{"compound": "La₂Pt₄Ga₃Si", "space_group": "P4̄m2", "system": "La_Ga⁰ (4-fold site), supercell of 30 atoms", "method": "HISS", "electronic density of states near the Fermi level (within about 0.4 eV) [states/eV per atom]": 0.425}